| Crystal | Space group | Case | Theory | Remark | Result |
|---|---|---|---|---|---|
| Pd₂AuSn₄ | R3̄m | - | r2SCAN+rVV10 | - | N(E) within ~0.2 eV of EF 0.328 states/eV per atom |
| SrIr2Ge2 | I4/mmm | (100) surface, 6.3 Å film | hybrid DFT (HSE06) | doubtful | N(E) within ~0.2 eV of EF 0.384 states/eV per atom |
| ordered HfSe₀.₅Te₁.₅ | Pm | nanosheet, 2 layers | r2SCAN+D3(BJ) | - | N(E) within ~0.2 eV of EF 0.108 states/eV per atom |
| ZrNbMn₂ (110) | P4/mmm | 4.3 Å film | DFT (LDA) | - | N(E) within ~0.2 eV of EF 1.318 states/eV per atom; near-EF spin polarization -38.98 %; maximum local spin moment 1.666 μB |
| HfTaN (100) | P4/nmm | 8.2 Å film | DFT (PBEsol) | - | N(E) within ~0.2 eV of EF 0.704 states/eV per atom |
| Zn4Al3 | P63/m | (0001) surface, 9.2 Å film | DFT (r2SCAN) | - | N(E) within ~0.2 eV of EF 0.333 states/eV per atom |
| IrNiSe₄ | C2/m | - | DFT (LDA) | - | N(E) within ~0.2 eV of EF 0.410 states/eV per atom |
| TiVO₄ (110) | I4₁md | 11.4 Å film | DFT (LDA) | - | N(E) within ~0.2 eV of EF 0.233 states/eV per atom; near-EF spin polarization 91.53 %; maximum local spin moment 1.342 μB |
| MgAg₄Al₂ (0001) | R3̄m | 6.9 Å film | v2-sregTM | - | N(E) within ~0.2 eV of EF 0.294 states/eV per atom |
| TiBi | P4/nmm | - | DFT (LDA) | - | N(E) within ~0.2 eV of EF 0.828 states/eV per atom; mean carrier speed at the Fermi energy 3.910 10⁵ m/s |
| V3W | Cmcm | (001) surface, 4.3 Å film | DFT (r2SCAN) | - | N(E) within ~0.2 eV of EF 1.392 states/eV per atom |
| Fe₆Co₅Ni | - | slab cut parallel to the (101̄0) plane, about 10 Å thick ({211} on the underlying cubic axes), with Ru for the outermost Fe | BEEF-vdW | doubtful: the cells may differ in a second way, such as a distortion that only some of them made, so their differences needn't come from the stated change | N(E) within ~0.2 eV of EF 0.880 states/eV per atom; near-EF spin polarization -28.66 % |
| Ba₂CuZn (112̄0) | R3m | 4.5 Å film | hybrid DFT (HSE06) | - | N(E) within ~0.2 eV of EF 0.741 states/eV per atom |
| Ca₂Ag (100) | I4/mcm | 14.8 Å film | DFT (PBEsol) | - | N(E) within ~0.2 eV of EF 0.803 states/eV per atom |
| PdZrAs₂ (101) | P4/nmm | 14.2 Å film | r2SCAN+SOC | - | N(E) within ~0.2 eV of EF 0.482 states/eV per atom |
| TaPtZn₂ (110) | P4mm | 4.0 Å film | DFT (r2SCAN) | doubtful | N(E) within ~0.2 eV of EF 0.647 states/eV per atom |